LDA run on Cr2TaNbC4 (space group P2/m, #10) finished: net moment = 0.4 μB per atom
PBEsol run on MnGaGe (space group P4/nmm, #129), ferromagnetic (001) planes stacked antiferromagnetically finished: net moment = 0.0 μB per atom [experimental value: MnGaGe (Cu2Sb type, P4/nmm): saturation moment per atom = 0.553 μB]
r2SCAN run on MnFe3Ni8 (space group Fmmm, #69) finished: net moment = 1.5 μB per atom
r²SCAN-L run on BaFeRhO6 (space group P312, #149), at a pressure of 4.5 GPa (remark: doubtful) finished: net moment = 0.1 μB per atom